DFT results

| compound | space group | method | atomic volume [Å^3/atom] |
|---|---|---|---|
| VTaS4 | P2/c | r²SCAN | 18.3 |
| MoPd3Si5 | P3m1 | r²SCAN | 16.2 |